With optB86b-vdW, we obtain for the neutral Se vacancy (6-fold site) in GeSb2Se2Te2 [R3m] (supercell size: 28 atoms, reference: pure elements) (remark: doubtful: it includes the strain energy of another functional's geometry) a defect formation energy of 1.84 eV.